First-principles data

With PBEsol at r²SCAN's lattice, we obtain for a defect pair of C replacing O and F replacing O in c-In2O3 (defect charge -1, C1 point symmetry) a mean separation of the defect's carbon atom from 4 neighbouring indium atoms of 2.131 angstrom and a mean separation of the defect's fluorine atom from 2 neighbouring indium atoms of 2.216 angstrom.